DFT results

Compound; Symmetry; Theory; Remark; Wavenumber of the lowest-lying optical phonon at the Brillouin zone centre (negative if imaginary) [cm^-1]
TiC3O8; Cmmm; MACE-MPA-0 (machine-learned potential); doubtful: it relaxed to a cell whose proportions differ from the given one's by over 8%; -686.7